DFT results

- rubidium magnesium tin fluoride Rb₃Mg₂SnF₉ [P3̄m1]: r2SCAN shifted to the HSE06 gap onset of direct absorption at 1 per μm 5.65 eV, calculated onset above band gap 0.06 eV, onset of direct absorption at 10 per μm 5.65 eV, direct absorption at 589 nm 0.00 per μm, efficiency of an ideal solar cell 0.5 μm thick by direct absorption 0.0 %
- yttrium bismuth oxide Y₃BiO₇ [P1̄]: r2SCAN shifted to the HSE06 gap onset of direct absorption at 1 per μm 3.27 eV, calculated onset above band gap 0.22 eV, onset of direct absorption at 10 per μm 3.64 eV, direct absorption at 589 nm 0.00 per μm, efficiency of an ideal solar cell 0.5 μm thick by direct absorption 2.3 %
- C₆H₅FN₂O₄ [Pc]: r2SCAN+rVV10 shifted to the HSE06 gap onset of direct absorption at 1 per μm 4.66 eV, calculated onset above band gap 0.04 eV, onset of direct absorption at 10 per μm 4.66 eV, direct absorption at 589 nm 0.00 per μm, efficiency of an ideal solar cell 0.5 μm thick by direct absorption 0.0 %
- La₄Cu₄O₄Se₃S [P4mm]: r2SCAN shifted to the HSE06 gap onset of direct absorption at 1 per μm 2.91 eV, calculated onset above band gap 0.14 eV, onset of direct absorption at 10 per μm 3.42 eV, direct absorption at 589 nm 0.00 per μm, efficiency of an ideal solar cell 0.5 μm thick by direct absorption 5.7 %